Relaxed structures from a DFT study of Co at the coherent interface of Rh(111) with Ru(0001)

They can include metastable forms and reference structures, such as a clean host or a free molecule. Learned potentials proposed many of the starting structures, and made any amorphous part.

A periodic cell (CoRh83Ru48, net moment 3 μB), relaxed in r2SCAN with the first 24 atoms held:
132
Lattice="8.0618 4.6545 0 -8.0618 4.6545 0 1.3436 -0.7757 23.9322" pbc="T T T"
Ru -1.354 2.332 19.419
Ru 1.334 2.332 19.419
Ru 4.021 2.332 19.419
Ru -5.385 4.658 19.419
Ru -2.697 4.659 19.419
Ru -0.01 4.659 19.419
Ru 2.677 4.659 19.419
Ru 5.365 4.659 19.419
Ru 8.052 4.659 19.419
Ru -1.354 6.986 19.419
Ru 1.334 6.986 19.419
Ru 4.021 6.986 19.419
Rh -0.01 1.556 21.583
Rh 2.678 1.556 21.583
Rh -6.728 3.884 21.583
Rh -4.041 3.883 21.583
Rh -1.354 3.883 21.583
Rh 1.334 3.883 21.583
Rh 4.021 3.883 21.583
Rh 6.708 3.884 21.583
Rh -2.697 6.21 21.583
Rh -0.01 6.21 21.583
Rh 2.677 6.21 21.583
Rh 5.365 6.21 21.583
Rh 1.335 0.778 2.079
Rh -2.697 3.106 2.079
Rh -0.01 3.105 2.075
Rh 2.677 3.106 2.076
Rh 5.365 3.108 2.08
Rh -4.04 5.433 2.076
Rh -1.354 5.433 2.076
Rh 1.332 5.433 2.079
Rh 4.021 5.434 2.075
Rh 6.708 5.434 2.075
Rh -0.01 7.76 2.076
Rh 2.678 7.76 2.075
Rh -4.039 2.332 4.274
Rh -1.355 2.332 4.274
Rh 1.332 2.333 4.272
Rh 4.02 2.328 4.272
Rh -5.387 4.659 4.266
Rh -2.697 4.656 4.274
Rh -0.008 4.66 4.266
Rh 2.68 4.659 4.272
Rh 5.364 4.656 4.266
Rh 8.049 4.659 4.272
Rh -1.353 6.983 4.272
Rh 1.336 6.988 4.272
Rh -2.698 1.569 6.478
Rh -0.012 1.558 6.467
Rh 2.677 1.554 6.466
Rh -6.726 3.886 6.466
Rh -4.03 3.878 6.479
Rh -1.365 3.877 6.479
Rh 1.331 3.886 6.466
Rh 4.023 3.885 6.466
Rh 6.706 3.885 6.466
Rh -2.697 6.208 6.467
Rh -0.01 6.209 6.466
Rh 2.679 6.213 6.467
Co -2.696 3.106 8.649
Rh -1.363 0.799 8.652
Rh 1.334 0.779 8.653
Rh -5.362 3.106 8.653
Rh -0.031 3.106 8.652
Rh 2.679 3.106 8.655
Rh 5.365 3.107 8.653
Rh -4.029 5.414 8.653
Rh -1.364 5.414 8.653
Rh 1.334 5.433 8.653
Rh 4.032 5.453 8.652
Rh -0.01 7.761 8.655
Rh -0.009 0.005 10.881
Rh -4.037 2.333 10.869
Rh -1.358 2.333 10.869
Rh 1.332 2.328 10.88
Rh 4.023 2.331 10.881
Rh -5.382 4.656 10.879
Rh -2.698 4.654 10.87
Rh -0.013 4.656 10.879
Rh 2.676 4.659 10.881
Rh 5.364 4.661 10.879
Rh -1.356 6.985 10.88
Rh 1.334 6.983 10.88
Ru -2.695 1.56 13.048
Ru -0.012 1.562 13.047
Ru 2.68 1.559 13.047
Ru -6.725 3.887 13.046
Ru -4.038 3.887 13.048
Ru -1.352 3.887 13.048
Ru 1.334 3.887 13.047
Ru 4.023 3.888 13.046
Ru 6.71 3.888 13.046
Ru -2.695 6.209 13.047
Ru -0.009 6.213 13.047
Ru 2.683 6.216 13.046
Ru -0.009 0.005 15.16
Ru -4.04 2.333 15.163
Ru -1.354 2.333 15.163
Ru 1.335 2.332 15.16
Ru 4.022 2.333 15.161
Ru -5.383 4.66 15.162
Ru -2.696 4.659 15.163
Ru -0.01 4.66 15.162
Ru 2.678 4.66 15.16
Ru 5.365 4.661 15.162
Ru -1.353 6.988 15.16
Ru 1.334 6.987 15.16
Ru -2.696 1.559 17.302
Ru -0.008 1.559 17.303
Ru 2.678 1.56 17.302
Ru -6.727 3.887 17.302
Ru -4.04 3.887 17.302
Ru -1.352 3.887 17.302
Ru 1.335 3.887 17.302
Ru 4.022 3.886 17.302
Ru 6.71 3.886 17.302
Ru -2.696 6.214 17.303
Ru -0.009 6.214 17.302
Ru 2.679 6.214 17.302
Rh -1.354 0.782 23.817
Rh 1.334 0.781 23.817
Rh 4.02 0.781 23.816
Rh -5.385 3.109 23.816
Rh -2.698 3.108 23.817
Rh -0.011 3.108 23.817
Rh 2.676 3.109 23.816
Rh 5.364 3.108 23.816
Rh 8.051 3.109 23.816
Rh -1.355 5.437 23.817
Rh 1.333 5.436 23.816
Rh 4.02 5.435 23.817

A periodic cell (CoRh83Ru48, net moment 2.7 μB), relaxed in r2SCAN with the first 24 atoms held:
132
Lattice="8.0618 4.6545 0 -8.0618 4.6545 0 1.3436 -0.7757 23.9322" pbc="T T T"
Ru -1.354 2.332 19.419
Ru 1.334 2.332 19.419
Ru 4.021 2.332 19.419
Ru -5.385 4.658 19.419
Ru -2.697 4.659 19.419
Ru -0.01 4.659 19.419
Ru 2.677 4.659 19.419
Ru 5.365 4.659 19.419
Ru 8.052 4.659 19.419
Ru -1.354 6.986 19.419
Ru 1.334 6.986 19.419
Ru 4.021 6.986 19.419
Rh -0.01 1.556 21.583
Rh 2.678 1.556 21.583
Rh -6.728 3.884 21.583
Rh -4.041 3.883 21.583
Rh -1.354 3.883 21.583
Rh 1.334 3.883 21.583
Rh 4.021 3.883 21.583
Rh 6.708 3.884 21.583
Rh -2.697 6.21 21.583
Rh -0.01 6.21 21.583
Rh 2.677 6.21 21.583
Rh 5.365 6.21 21.583
Rh 1.334 0.778 2.078
Rh -2.697 3.105 2.078
Rh -0.01 3.106 2.078
Rh 2.677 3.106 2.078
Rh 5.365 3.106 2.078
Rh -4.04 5.433 2.078
Rh -1.354 5.434 2.078
Rh 1.333 5.433 2.078
Rh 4.021 5.433 2.078
Rh 6.708 5.434 2.078
Rh -0.01 7.761 2.078
Rh 2.678 7.76 2.078
Rh -1.354 2.331 4.274
Rh 1.334 2.331 4.272
Rh 4.021 2.331 4.272
Rh -5.383 4.658 4.275
Rh -2.697 4.659 4.272
Rh -0.01 4.659 4.272
Rh 2.676 4.658 4.275
Rh 5.364 4.659 4.272
Rh 8.052 4.658 4.271
Rh -1.354 6.987 4.276
Rh 1.334 6.986 4.272
Rh 4.021 6.985 4.272
Rh -2.696 1.557 6.468
Rh -0.012 1.557 6.468
Rh 2.676 1.557 6.468
Rh -4.039 3.882 6.467
Rh -1.354 3.882 6.468
Rh 1.332 3.882 6.467
Rh 4.023 3.884 6.468
Rh 6.708 3.886 6.467
Rh -2.698 6.209 6.467
Rh -0.01 6.209 6.467
Rh 2.679 6.212 6.467
Rh 1.332 8.539 6.467
Rh -1.353 0.79 8.675
Rh 1.333 0.779 8.658
Rh -5.382 3.107 8.659
Rh -2.686 3.1 8.677
Rh -0.02 3.1 8.677
Rh 2.677 3.107 8.659
Rh 5.368 3.106 8.659
Rh -4.041 5.431 8.659
Rh -1.353 5.431 8.659
Rh 1.335 5.431 8.659
Rh 4.023 5.433 8.658
Rh -0.011 7.76 8.659
Rh -0.022 0.026 10.886
Rh -4.017 2.331 10.886
Co -1.354 2.331 10.884
Rh 1.308 2.331 10.886
Rh 4.02 2.332 10.885
Rh -2.685 4.637 10.886
Rh -0.023 4.638 10.886
Rh -5.385 4.659 10.888
Rh 2.677 4.659 10.887
Rh 5.376 4.681 10.886
Rh -1.354 6.986 10.887
Rh 1.334 6.987 10.885
Ru -2.681 1.568 13.042
Ru -0.022 1.568 13.043
Ru 2.679 1.559 13.047
Ru -6.726 3.887 13.047
Ru -4.036 3.886 13.046
Ru -1.352 3.872 13.044
Ru 1.333 3.886 13.046
Ru 4.022 3.887 13.047
Ru 6.71 3.89 13.046
Ru -2.695 6.215 13.047
Ru -0.008 6.215 13.047
Ru 2.679 6.214 13.047
Ru -0.009 0.006 15.161
Ru -4.039 2.333 15.162
Ru -1.353 2.333 15.159
Ru 1.334 2.333 15.161
Ru 4.022 2.333 15.163
Ru -5.383 4.66 15.161
Ru -2.696 4.66 15.161
Ru -0.01 4.66 15.162
Ru 2.678 4.66 15.161
Ru 5.366 4.661 15.161
Ru -1.353 6.988 15.161
Ru 1.334 6.987 15.163
Ru -2.695 1.559 17.303
Ru -0.009 1.56 17.303
Ru 2.679 1.559 17.304
Ru -6.726 3.886 17.303
Ru -4.039 3.886 17.3
Ru -1.352 3.886 17.303
Ru 1.334 3.886 17.3
Ru 4.022 3.886 17.303
Ru 6.71 3.887 17.3
Ru -2.696 6.214 17.304
Ru -0.009 6.214 17.304
Ru 2.678 6.213 17.303
Rh -1.354 0.781 23.816
Rh 1.333 0.781 23.816
Rh 4.021 0.781 23.817
Rh -5.385 3.108 23.817
Rh -2.698 3.109 23.817
Rh -0.011 3.109 23.816
Rh 2.677 3.109 23.817
Rh 5.364 3.108 23.817
Rh 8.051 3.109 23.817
Rh -1.354 5.436 23.818
Rh 1.333 5.436 23.817
Rh 4.02 5.436 23.817

A slab (CoRh83Ru48, net moment 7.4 μB), relaxed in r2SCAN with the first 24 atoms held:
132
Lattice="8.0618 4.6545 0 -8.0618 4.6545 0 0 0 34.64" pbc="T T F"
Ru -0.002 0.003 12.831
Ru -4.033 2.33 12.831
Ru -1.346 2.33 12.831
Ru 1.341 2.33 12.831
Ru 4.029 2.33 12.831
Ru -5.377 4.657 12.831
Ru -2.689 4.657 12.831
Ru -0.002 4.657 12.831
Ru 2.685 4.657 12.831
Ru 5.372 4.657 12.831
Ru -1.346 6.984 12.831
Ru 1.341 6.984 12.831
Rh -2.69 1.555 14.995
Rh -0.002 1.554 14.995
Rh 2.685 1.555 14.995
Rh -6.721 3.882 14.995
Rh -4.033 3.881 14.995
Rh -1.346 3.881 14.995
Rh 1.341 3.881 14.995
Rh 4.029 3.881 14.995
Rh 6.716 3.882 14.995
Rh -2.689 6.209 14.995
Rh -0.002 6.209 14.995
Rh 2.685 6.209 14.995
Ru -2.687 1.555 6.505
Ru 0 1.555 6.505
Ru 2.687 1.555 6.505
Ru -6.718 3.882 6.505
Ru -4.031 3.882 6.505
Ru -1.344 3.882 6.505
Ru 1.343 3.882 6.505
Ru 4.031 3.882 6.505
Ru 6.718 3.882 6.505
Ru -2.687 6.21 6.505
Ru 0 6.21 6.505
Ru 2.687 6.21 6.505
Ru -0.001 0.003 8.566
Ru -4.032 2.33 8.566
Ru -1.345 2.33 8.565
Ru 1.342 2.33 8.566
Ru 4.03 2.33 8.565
Ru -5.376 4.657 8.566
Ru -2.688 4.657 8.566
Ru -0.001 4.657 8.566
Ru 2.686 4.658 8.566
Ru 5.373 4.657 8.566
Ru -1.345 6.985 8.566
Ru 1.342 6.985 8.565
Ru -2.69 1.554 10.712
Ru -0.003 1.554 10.712
Ru 2.684 1.554 10.712
Ru -6.721 3.881 10.712
Ru -4.034 3.881 10.712
Ru -1.346 3.881 10.712
Ru 1.341 3.881 10.711
Ru 4.028 3.881 10.712
Ru 6.715 3.881 10.712
Ru -2.69 6.208 10.712
Ru -0.003 6.208 10.712
Ru 2.685 6.208 10.712
Rh -1.347 0.778 17.224
Rh 1.341 0.777 17.225
Rh -5.378 3.105 17.223
Rh -2.69 3.105 17.224
Rh -0.003 3.105 17.224
Rh 2.684 3.105 17.224
Rh 5.372 3.105 17.223
Rh -4.034 5.432 17.223
Rh -1.347 5.433 17.225
Rh 1.341 5.432 17.224
Rh 4.027 5.432 17.225
Rh -0.003 7.759 17.224
Rh -1.349 2.328 19.419
Rh 1.339 2.327 19.415
Rh 4.026 2.328 19.416
Rh -5.377 4.653 19.421
Rh -2.691 4.656 19.414
Rh -0.006 4.656 19.415
Rh 2.679 4.654 19.421
Rh 5.369 4.656 19.415
Rh 8.058 4.655 19.414
Rh -1.349 6.986 19.421
Rh 1.339 6.982 19.416
Rh 4.026 6.981 19.415
Rh -0.009 1.553 21.613
Rh 2.679 1.553 21.611
Rh -4.04 3.88 21.607
Rh -1.35 3.876 21.613
Rh 1.339 3.88 21.607
Rh 4.027 3.879 21.611
Rh 6.712 3.876 21.607
Rh -2.694 6.203 21.611
Rh -0.006 6.203 21.611
Rh 2.683 6.208 21.611
Rh 5.37 6.207 21.613
Rh 1.335 8.534 21.611
Rh -1.351 0.784 23.821
Rh 1.332 0.777 23.815
Rh -2.687 3.097 23.821
Rh -0.017 3.097 23.821
Rh 2.679 3.103 23.817
Rh 5.368 3.102 23.817
Rh -4.04 5.428 23.817
Rh -1.352 5.425 23.815
Rh 1.337 5.428 23.817
Rh 4.027 5.431 23.815
Rh -0.009 7.756 23.817
Rh 2.68 7.757 23.817
Rh -0.022 0.023 25.99
Rh -4.01 2.327 25.989
Co -1.351 2.326 26.018
Rh 1.307 2.327 25.989
Rh 4.024 2.326 25.988
Rh -2.681 4.628 25.99
Rh -0.021 4.628 25.989
Rh -5.384 4.655 25.989
Rh 2.681 4.654 25.99
Rh 5.382 4.678 25.989
Rh -1.351 6.978 25.989
Rh 1.336 6.981 25.988
Rh 2.677 1.549 28.137
Rh -2.677 1.561 28.118
Rh -0.029 1.561 28.119
Rh -4.044 3.878 28.139
Rh -1.353 3.853 28.119
Rh 1.337 3.878 28.139
Rh 4.021 3.877 28.137
Rh 6.708 3.873 28.139
Rh -2.696 6.204 28.137
Rh -0.01 6.203 28.137
Rh 2.678 6.203 28.137
Rh 1.335 8.531 28.137

A slab (CoRh83Ru48, net moment 6.7 μB), relaxed in r2SCAN with the first 24 atoms held:
132
Lattice="8.0618 4.6545 0 -8.0618 4.6545 0 0 0 34.64" pbc="T T F"
Ru -0.002 0.003 12.831
Ru -4.033 2.33 12.831
Ru -1.346 2.33 12.831
Ru 1.341 2.33 12.831
Ru 4.029 2.33 12.831
Ru -5.377 4.657 12.831
Ru -2.689 4.657 12.831
Ru -0.002 4.657 12.831
Ru 2.685 4.657 12.831
Ru 5.372 4.657 12.831
Ru -1.346 6.984 12.831
Ru 1.341 6.984 12.831
Rh -2.69 1.555 14.995
Rh -0.002 1.554 14.995
Rh 2.685 1.555 14.995
Rh -6.721 3.882 14.995
Rh -4.033 3.881 14.995
Rh -1.346 3.881 14.995
Rh 1.341 3.881 14.995
Rh 4.029 3.881 14.995
Rh 6.716 3.882 14.995
Rh -2.689 6.209 14.995
Rh -0.002 6.209 14.995
Rh 2.685 6.209 14.995
Ru -2.688 1.555 6.505
Ru -0.001 1.555 6.505
Ru 2.687 1.555 6.505
Ru -6.719 3.883 6.505
Ru -4.031 3.883 6.505
Ru -1.344 3.882 6.505
Ru 1.343 3.882 6.505
Ru 4.03 3.883 6.505
Ru 6.718 3.883 6.505
Ru -2.688 6.21 6.505
Ru -0.001 6.21 6.505
Ru 2.687 6.21 6.505
Ru -0.001 0.003 8.566
Ru -4.032 2.331 8.566
Ru -1.345 2.331 8.566
Ru 1.342 2.33 8.566
Ru 4.03 2.33 8.566
Ru -5.376 4.658 8.566
Ru -2.689 4.658 8.566
Ru -0.001 4.658 8.566
Ru 2.686 4.658 8.566
Ru 5.373 4.658 8.566
Ru -1.345 6.985 8.566
Ru 1.342 6.985 8.566
Ru -2.69 1.554 10.712
Ru -0.003 1.554 10.712
Ru 2.684 1.554 10.712
Ru -6.721 3.881 10.712
Ru -4.034 3.881 10.712
Ru -1.347 3.881 10.712
Ru 1.341 3.881 10.712
Ru 4.028 3.881 10.712
Ru 6.715 3.881 10.712
Ru -2.69 6.208 10.712
Ru -0.003 6.208 10.712
Ru 2.684 6.208 10.712
Rh -1.347 0.778 17.224
Rh 1.34 0.778 17.224
Rh -5.378 3.105 17.225
Rh -2.69 3.105 17.224
Rh -0.003 3.105 17.224
Rh 2.684 3.105 17.224
Rh 5.372 3.105 17.224
Rh -4.034 5.432 17.224
Rh -1.347 5.432 17.225
Rh 1.34 5.432 17.224
Rh 4.028 5.432 17.224
Rh -0.003 7.76 17.224
Rh -1.348 2.328 19.417
Rh 1.338 2.327 19.417
Rh 4.025 2.328 19.416
Rh -5.378 4.654 19.418
Rh -2.692 4.655 19.416
Rh -0.005 4.657 19.418
Rh 2.682 4.655 19.416
Rh 5.368 4.654 19.419
Rh 8.057 4.656 19.417
Rh -1.348 6.983 19.416
Rh 1.338 6.983 19.416
Rh 4.026 6.982 19.416
Rh -0.006 1.551 21.616
Rh 2.681 1.551 21.61
Rh -4.037 3.878 21.613
Rh -1.349 3.879 21.611
Rh 1.337 3.878 21.61
Rh 4.024 3.878 21.613
Rh 6.712 3.879 21.611
Rh -2.694 6.206 21.61
Rh -0.006 6.206 21.613
Rh 2.681 6.206 21.61
Rh 5.368 6.205 21.611
Rh 1.338 8.533 21.611
Rh 1.337 0.774 23.817
Rh -2.701 3.105 23.805
Rh -0.008 3.103 23.817
Rh 2.685 3.105 23.804
Rh 5.37 3.101 23.818
Rh -4.04 5.432 23.817
Rh -1.353 5.426 23.817
Rh 1.338 5.426 23.817
Rh 4.024 5.432 23.818
Rh 6.71 5.429 23.818
Rh -0.008 7.75 23.805
Rh 2.676 7.756 23.818
Rh -0.008 0.01 26.006
Rh -1.341 2.32 26.006
Rh 1.326 2.32 26.005
Rh 4.019 2.327 25.997
Rh -2.695 4.65 25.997
Rh 2.678 4.649 25.997
Rh -5.382 4.653 25.997
Rh -0.008 4.653 25.997
Rh 5.366 4.653 25.997
Rh -1.348 6.983 25.998
Rh 1.333 6.982 25.997
Rh 4.027 6.981 25.998
Rh -2.675 1.545 28.148
Co -0.01 1.549 28.084
Rh 2.653 1.546 28.146
Rh -6.734 3.892 28.147
Rh -1.343 3.863 28.147
Rh 1.319 3.857 28.146
Rh 4.017 3.874 28.149
Rh 6.716 3.897 28.148
Rh -0.01 6.207 28.15
Rh -4.037 3.874 28.15
Rh -2.698 6.204 28.154
Rh 2.678 6.202 28.155

A slab (CoRh84Ru48, net moment 0.3 μB), relaxed in r2SCAN with the first 24 atoms held:
133
Lattice="8.0618 4.6545 0 -8.0618 4.6545 0 0 0 34.64" pbc="T T F"
Ru -0.002 0.003 12.831
Ru -4.033 2.33 12.831
Ru -1.346 2.33 12.831
Ru 1.341 2.33 12.831
Ru 4.029 2.33 12.831
Ru -5.377 4.657 12.831
Ru -2.689 4.657 12.831
Ru -0.002 4.657 12.831
Ru 2.685 4.657 12.831
Ru 5.372 4.657 12.831
Ru -1.346 6.984 12.831
Ru 1.341 6.984 12.831
Rh -2.69 1.555 14.995
Rh -0.002 1.554 14.995
Rh 2.685 1.555 14.995
Rh -6.721 3.882 14.995
Rh -4.033 3.881 14.995
Rh -1.346 3.881 14.995
Rh 1.341 3.881 14.995
Rh 4.029 3.881 14.995
Rh 6.716 3.882 14.995
Rh -2.689 6.209 14.995
Rh -0.002 6.209 14.995
Rh 2.685 6.209 14.995
Co 8.057 4.656 4.676
Ru -2.686 1.554 6.5
Ru 0.001 1.635 6.474
Ru 2.687 1.555 6.502
Ru -6.648 3.843 6.474
Ru 6.645 3.84 6.473
Ru -4.043 3.872 6.506
Ru -1.333 3.88 6.505
Ru 1.329 3.877 6.506
Ru 4.039 3.873 6.506
Ru -2.692 6.222 6.506
Ru 0 6.211 6.5
Ru 2.69 6.22 6.505
Ru -0.002 0.003 8.551
Ru -4.03 2.328 8.562
Ru -1.349 2.334 8.571
Ru 1.347 2.334 8.572
Ru 4.028 2.329 8.563
Ru -5.37 4.659 8.572
Ru -2.689 4.657 8.572
Ru -0.002 4.66 8.562
Ru 2.686 4.657 8.572
Ru 5.367 4.66 8.572
Ru -1.346 6.978 8.572
Ru 1.344 6.979 8.571
Ru -2.688 1.553 10.718
Ru -0.003 1.553 10.702
Ru 2.683 1.553 10.718
Ru -6.721 3.881 10.702
Ru -4.034 3.88 10.711
Ru -1.345 3.881 10.711
Ru 1.34 3.881 10.711
Ru 4.028 3.88 10.712
Ru 6.715 3.881 10.701
Ru -2.691 6.209 10.712
Ru -0.002 6.21 10.718
Ru 2.685 6.209 10.712
Rh -1.345 0.779 17.224
Rh 1.342 0.779 17.224
Rh -5.376 3.106 17.224
Rh -2.689 3.106 17.224
Rh -0.002 3.107 17.224
Rh 2.685 3.106 17.224
Rh 5.372 3.106 17.224
Rh -4.033 5.433 17.224
Rh -1.346 5.434 17.224
Rh 1.342 5.434 17.224
Rh 4.029 5.433 17.224
Rh -0.002 7.761 17.224
Rh -0.003 0.003 19.416
Rh -4.034 2.33 19.416
Rh -1.347 2.33 19.417
Rh 1.341 2.33 19.417
Rh 4.028 2.33 19.417
Rh -5.377 4.657 19.417
Rh -2.69 4.657 19.417
Rh -0.003 4.657 19.416
Rh 2.684 4.657 19.417
Rh 5.371 4.657 19.417
Rh -1.347 6.984 19.417
Rh 1.341 6.984 19.417
Rh -2.691 1.554 21.611
Rh -0.004 1.554 21.611
Rh 2.684 1.554 21.611
Rh -6.722 3.881 21.611
Rh -4.034 3.881 21.611
Rh -1.347 3.881 21.611
Rh 1.34 3.882 21.611
Rh 4.027 3.881 21.611
Rh 6.715 3.882 21.611
Rh -2.691 6.209 21.611
Rh -0.003 6.209 21.611
Rh 2.684 6.209 21.611
Rh -1.348 0.778 23.816
Rh 1.339 0.778 23.816
Rh -5.379 3.105 23.816
Rh -2.692 3.105 23.816
Rh -0.004 3.105 23.816
Rh 2.683 3.105 23.816
Rh 5.37 3.105 23.816
Rh -4.035 5.433 23.816
Rh -1.348 5.433 23.816
Rh 1.339 5.433 23.816
Rh 4.026 5.433 23.816
Rh -0.004 7.76 23.816
Rh -0.004 0.003 25.993
Rh -4.034 2.33 25.994
Rh -1.347 2.33 25.994
Rh 1.34 2.33 25.994
Rh 4.027 2.33 25.994
Rh -5.378 4.657 25.994
Rh -2.691 4.657 25.994
Rh -0.004 4.657 25.994
Rh 2.684 4.657 25.994
Rh 5.371 4.657 25.994
Rh -1.347 6.985 25.994
Rh 1.34 6.985 25.994
Rh -0.007 1.553 28.147
Rh 2.681 1.553 28.147
Rh -4.038 3.88 28.147
Rh -1.35 3.88 28.147
Rh 1.337 3.88 28.147
Rh 4.024 3.88 28.147
Rh 6.711 3.88 28.147
Rh -2.694 6.207 28.147
Rh -0.007 6.207 28.147
Rh 2.681 6.207 28.147
Rh 5.368 6.207 28.147
Rh 1.337 8.535 28.147

A slab (CoRh84Ru48, net moment 4.9 μB), relaxed in r2SCAN with the first 24 atoms held:
133
Lattice="8.0618 4.6545 0 -8.0618 4.6545 0 0 0 34.64" pbc="T T F"
Ru -0.002 0.003 12.831
Ru -4.033 2.33 12.831
Ru -1.346 2.33 12.831
Ru 1.341 2.33 12.831
Ru 4.029 2.33 12.831
Ru -5.377 4.657 12.831
Ru -2.689 4.657 12.831
Ru -0.002 4.657 12.831
Ru 2.685 4.657 12.831
Ru 5.372 4.657 12.831
Ru -1.346 6.984 12.831
Ru 1.341 6.984 12.831
Rh -2.69 1.555 14.995
Rh -0.002 1.554 14.995
Rh 2.685 1.555 14.995
Rh -6.721 3.882 14.995
Rh -4.033 3.881 14.995
Rh -1.346 3.881 14.995
Rh 1.341 3.881 14.995
Rh 4.029 3.881 14.995
Rh 6.716 3.882 14.995
Rh -2.689 6.209 14.995
Rh -0.002 6.209 14.995
Rh 2.685 6.209 14.995
Co 8.057 4.656 4.676
Ru -2.686 1.554 6.5
Ru 0.001 1.635 6.474
Ru 2.687 1.555 6.502
Ru -6.648 3.843 6.474
Ru 6.645 3.84 6.473
Ru -4.043 3.872 6.506
Ru -1.333 3.88 6.505
Ru 1.329 3.877 6.506
Ru 4.039 3.873 6.506
Ru -2.692 6.222 6.506
Ru 0 6.211 6.5
Ru 2.69 6.22 6.505
Ru -0.002 0.003 8.551
Ru -4.03 2.328 8.562
Ru -1.349 2.334 8.571
Ru 1.347 2.334 8.572
Ru 4.028 2.329 8.563
Ru -5.37 4.659 8.572
Ru -2.689 4.657 8.572
Ru -0.002 4.66 8.562
Ru 2.686 4.657 8.572
Ru 5.367 4.66 8.572
Ru -1.346 6.978 8.572
Ru 1.344 6.979 8.571
Ru -2.688 1.553 10.718
Ru -0.003 1.553 10.702
Ru 2.683 1.553 10.718
Ru -6.721 3.881 10.702
Ru -4.034 3.88 10.711
Ru -1.345 3.881 10.711
Ru 1.34 3.881 10.711
Ru 4.028 3.88 10.712
Ru 6.715 3.881 10.701
Ru -2.691 6.209 10.712
Ru -0.002 6.21 10.718
Ru 2.685 6.209 10.712
Rh -1.345 0.779 17.224
Rh 1.342 0.779 17.224
Rh -5.376 3.106 17.224
Rh -2.689 3.106 17.224
Rh -0.002 3.107 17.224
Rh 2.685 3.106 17.224
Rh 5.372 3.106 17.224
Rh -4.033 5.433 17.224
Rh -1.346 5.434 17.224
Rh 1.342 5.434 17.224
Rh 4.029 5.433 17.224
Rh -0.002 7.761 17.224
Rh -0.003 0.003 19.416
Rh -4.034 2.33 19.416
Rh -1.347 2.33 19.417
Rh 1.341 2.33 19.417
Rh 4.028 2.33 19.417
Rh -5.377 4.657 19.417
Rh -2.69 4.657 19.417
Rh -0.003 4.657 19.416
Rh 2.684 4.657 19.417
Rh 5.371 4.657 19.417
Rh -1.347 6.984 19.417
Rh 1.341 6.984 19.417
Rh -2.691 1.554 21.611
Rh -0.004 1.554 21.611
Rh 2.684 1.554 21.611
Rh -6.722 3.881 21.611
Rh -4.034 3.881 21.611
Rh -1.347 3.881 21.611
Rh 1.34 3.882 21.611
Rh 4.027 3.881 21.611
Rh 6.715 3.882 21.611
Rh -2.691 6.209 21.611
Rh -0.003 6.209 21.611
Rh 2.684 6.209 21.611
Rh -1.348 0.778 23.816
Rh 1.339 0.778 23.816
Rh -5.379 3.105 23.816
Rh -2.692 3.105 23.816
Rh -0.004 3.105 23.816
Rh 2.683 3.105 23.816
Rh 5.37 3.105 23.816
Rh -4.035 5.433 23.816
Rh -1.348 5.433 23.816
Rh 1.339 5.433 23.816
Rh 4.026 5.433 23.816
Rh -0.004 7.76 23.816
Rh -0.004 0.003 25.993
Rh -4.034 2.33 25.994
Rh -1.347 2.33 25.994
Rh 1.34 2.33 25.994
Rh 4.027 2.33 25.994
Rh -5.378 4.657 25.994
Rh -2.691 4.657 25.994
Rh -0.004 4.657 25.994
Rh 2.684 4.657 25.994
Rh 5.371 4.657 25.994
Rh -1.347 6.985 25.994
Rh 1.34 6.985 25.994
Rh -0.007 1.553 28.147
Rh 2.681 1.553 28.147
Rh -4.038 3.88 28.147
Rh -1.35 3.88 28.147
Rh 1.337 3.88 28.147
Rh 4.024 3.88 28.147
Rh 6.711 3.88 28.147
Rh -2.694 6.207 28.147
Rh -0.007 6.207 28.147
Rh 2.681 6.207 28.147
Rh 5.368 6.207 28.147
Rh 1.337 8.535 28.147
